Computed values

MgHg₂Cd₂Te₅ (#119)
functional: r²SCAN, of the electrons alone
refractive index (RI): 2.980
Δn: 0.139

CaMgAsH (#156)
functional: r²SCAN, of the electrons alone, at long wavelengths
refractive index (RI): 2.640
Δn: 0.061

CsLiZrTe₃ (#63)
functional: r²SCAN, of the electrons alone, at long wavelengths
refractive index (RI): 3.047
Δn: 1.228

benitoite-type BaTiSi₃O₉
functional: r²SCAN, of the electrons alone, at long wavelengths
refractive index (RI): 1.770
Δn: 0.047
expt.: refractive index 1.78 (benitoite, at 589 nm, mean over polarisations), size of the birefringence 0.047 (benitoite, natural mineral)

gamma-TeO2 (P212121)
functional: r²SCAN, of the electrons alone, at long wavelengths
refractive index (RI): 2.135
Δn: 0.113
expt.: TeO2 (phase not stated): refractive index 2.26 (single crystal, at 630 nm, anomalous Bragg diffraction geometry); TeO2 (tellurite, Pbca): size of the birefringence 0.35 (single crystal, at 671 nm)

Tl2AgCuI4 (I-42m)
functional: r²SCAN, of the electrons alone
refractive index (RI): 2.482
Δn: 0.071

NaSrBN2 (Aem2)
functional: r²SCAN, of the electrons alone, at long wavelengths
refractive index (RI): 1.883
Δn: 0.095

Na₃SrW₄O₇N₅ (#1)
functional: r²SCAN, of the electrons alone, at long wavelengths
refractive index (RI): 2.738
Δn: 0.433

La₂Hf₃O₉ (#26)
functional: r²SCAN, of the electrons alone, at long wavelengths
refractive index (RI): 2.071
Δn: 0.035

Li₄BN₂(N₃) (#10)
functional: r²SCAN, of the electrons alone, at long wavelengths
refractive index (RI): 1.732
Δn: 0.440

Be₃AlN₃ (#160)
functional: r²SCAN, of the electrons alone, at long wavelengths
refractive index (RI): 2.086
Δn: 0.059

CsLaF₄ (#123)
functional: r²SCAN, of the electrons alone, at long wavelengths
refractive index (RI): 1.532
Δn: 0.016